Computed values

r2SCAN+rVV10 predicts that NiCp2 adsorbed on amorphous Al2O3 with 7.2 OH per nm² (coverage 0.90 per nm², intact) (remark: one small patch, and a learned potential made the glass; the surface is metastable, as it has a lower form) has a substrate deformation energy E<sub>def</sub>,sub of 0.04 eV, an adsorbate preparation energy of 0.02 eV, an interaction energy of adsorbate and substrate frozen in their adsorbed geometries of -0.91 eV and a nonlocal dispersion contribution to the adsorption energy of -0.50 eV.
r2SCAN+rVV10 predicts that GaEt3 adsorbed on bare Pt(111) (coverage 0.94 per nm², intact) (remark: at best metastable, as a reacted form is lower in r2SCAN+rVV10) has a substrate deformation energy E<sub>def</sub>,sub of 0.02 eV, an adsorbate preparation energy of 0.26 eV, an interaction energy of adsorbate and substrate frozen in their adsorbed geometries of -1.79 eV and a nonlocal dispersion contribution to the adsorption energy of -0.86 eV.
r2SCAN+rVV10 gives tBuNH2 adsorbed on bare Cu(111) (coverage 1.14 per nm², intact) a substrate deformation energy E<sub>def</sub>,sub of 0.09 eV, an adsorbate preparation energy of 0.04 eV, an interaction energy of adsorbate and substrate frozen in their adsorbed geometries of -1.23 eV and a nonlocal dispersion contribution to the adsorption energy of -0.42 eV.
r2SCAN+rVV10 predicts that SiH2(NEt2)2 adsorbed on bare α-quartz SiO2(0001), closed by siloxane bridges (coverage 0.70 per nm², intact) has a substrate deformation energy E<sub>def</sub>,sub of 0.00 eV, an adsorbate preparation energy of 0.01 eV, an interaction energy of adsorbate and substrate frozen in their adsorbed geometries of -0.57 eV and a nonlocal dispersion contribution to the adsorption energy of -0.45 eV.
r2SCAN+rVV10 predicts that MoOCl4 adsorbed on Si(100)-(2×1), with one Cl on each dimer atom (coverage 0.85 per nm², intact) (remark: the gap nearly closes, so it's sensitive to the cell and method) has a substrate deformation energy E<sub>def</sub>,sub of 0.02 eV, an adsorbate preparation energy of 0.01 eV, an interaction energy of adsorbate and substrate frozen in their adsorbed geometries of -0.49 eV, a nonlocal dispersion contribution to the adsorption energy of -0.33 eV, a change in zero-point vibrational energy on adsorption of 0.01 eV and a highest adsorbate harmonic frequency of 1054 cm⁻¹.
r2SCAN+rVV10 gives SiMe3Cl adsorbed on bare CoSi2(111), ending in a Si-Co-Si trilayer (coverage 0.91 per nm², intact) a substrate deformation energy E<sub>def</sub>,sub of 0.00 eV, an adsorbate preparation energy of 0.00 eV, an interaction energy of adsorbate and substrate frozen in their adsorbed geometries of -0.42 eV and a nonlocal dispersion contribution to the adsorption energy of -0.31 eV.
r2SCAN+rVV10 gives Zr(NEtMe)4 adsorbed on bare Cu2O(111) (coverage 0.81 per nm², intact) (remark: the surface is metastable, as it has a lower form) a substrate deformation energy E<sub>def</sub>,sub of 0.95 eV, an adsorbate preparation energy of 1.45 eV, an interaction energy of adsorbate and substrate frozen in their adsorbed geometries of -5.72 eV and a nonlocal dispersion contribution to the adsorption energy of -1.17 eV.
r2SCAN+rVV10 gives CoCp(CO)2 adsorbed on hydroxylated monoclinic ZrO2(-111), with 4.5 bridging OH per nm² (coverage 0.75 per nm², intact) a substrate deformation energy E<sub>def</sub>,sub of 0.10 eV, an adsorbate preparation energy of 0.02 eV, an interaction energy of adsorbate and substrate frozen in their adsorbed geometries of -1.07 eV and a nonlocal dispersion contribution to the adsorption energy of -0.51 eV.